Formula	Method	Remark	Result
CH3 adsorbed on Si-terminated TiSi(210) (axes b < c < a)	detailed balance with unit sticking on r2SCAN+rVV10//rev-vdW-DF2	the same calculation in rev-vdW-DF2 missed its lab check on binding energies	log10(k_des/s⁻¹) at 200 °C -2.5; log10(k_des/s⁻¹) at 300 °C 0.9; log10(k_des/s⁻¹) at 400 °C 3.2
gas-phase dipolar dissociation e⁻ + Si(CF3)F2 → SiF2⁻ + CF3⁺ + e⁻	PBE0-D3(BJ)//ωB97X-D3(BJ)	not checked against measurements	reaction threshold energy from thermochemistry at 0 K 10.11 eV